Formula; Space group; Case; Theory; Result
hexagonal LuNiGa; P-6m2, hexagonal; at the lattice parameters of LaNiGa; r²SCAN; "DOS within ~0.2 eV of EF 0.768 states/eV per atom; average electron speed at the Fermi level 5.304 10⁵ m/s; largest local magnetic moment (spin contribution) 0.000 Bohr magnetons"
Y4Ru3Pd; P4/mmm; -; rMS-RPBEl; DOS within ~0.2 eV of EF 0.530 states/eV per atom
tetragonal ScRhPt2; P4/mmm, tetragonal; -; LDA; "DOS within ~0.2 eV of EF 0.789 states/eV per atom; average electron speed at the Fermi level 4.438 10⁵ m/s"
cubic MgTaIr2; Fm-3m, cubic; -; r²SCAN; "DOS within ~0.2 eV of EF 0.888 states/eV per atom; average electron speed at the Fermi level 3.290 10⁵ m/s"
rhombohedral CuSnS3; R-3, rhombohedral; ε_[0001] = -2.25%, uniaxial; HSE06+D3(BJ); DOS within ~0.2 eV of EF 0.520 states/eV per atom
cubic ScAu5; F-43m, cubic; -; PBEsol+SOC; DOS within ~0.2 eV of EF 0.550 states/eV per atom
orthorhombic SrCdZn2Sn; Imm2, orthorhombic; -; N12; DOS within ~0.2 eV of EF 0.383 states/eV per atom
cubic TiAgCu4; F-43m, cubic; -; r²SCAN; DOS within ~0.2 eV of EF 0.655 states/eV per atom
tetragonal NiGaGe; P4/nmm, tetragonal; -; r2SCAN+rVV10; DOS within ~0.2 eV of EF 0.347 states/eV per atom
orthorhombic Mo2CoB2; Immm, orthorhombic; -; r2SCAN+rVV10; DOS within ~0.2 eV of EF 0.517 states/eV per atom
cubic HfPdAgAl; F-43m, cubic; under 5 GPa; HSE06; "DOS within ~0.2 eV of EF 0.281 states/eV per atom; average electron speed at the Fermi level 6.550 10⁵ m/s"
RuB; P-6m2; -2% biaxial strain in the (10-10) plane; HSE06; "DOS within ~0.2 eV of EF 0.203 states/eV per atom; average electron speed at the Fermi level 8.885 10⁵ m/s; total energy per atom referenced to zero strain 19.50 meV per atom; half-trace of the in-plane stress tensor (compression negative) -16.37 GPa"
orthorhombic PbSi3CGe3; Amm2, orthorhombic; ε_biax = +2.25% in the (010) plane, all other strains zero; v2-sregTM; DOS within ~0.2 eV of EF 0.260 states/eV per atom
tetragonal Fe7Ga; I4/mmm, tetragonal; under biaxial strain of +1.5% in the (110) plane; HSE06; "DOS within ~0.2 eV of EF 0.385 states/eV per atom; degree of spin polarisation around EF -39.19 %; largest local magnetic moment (spin contribution) 3.102 Bohr magnetons; total energy per atom referenced to zero strain -2.324 meV per atom; half-trace of the in-plane stress tensor (compression negative) -0.832 GPa"
tetragonal Ti2ZnGe; P4/mmm, tetragonal; -; r2SCAN+rVV10; "DOS within ~0.2 eV of EF 0.608 states/eV per atom; average electron speed at the Fermi level 4.248 10⁵ m/s"
hexagonal TiRh3; P63/mmc, hexagonal; -; MS0; DOS within ~0.2 eV of EF 0.743 states/eV per atom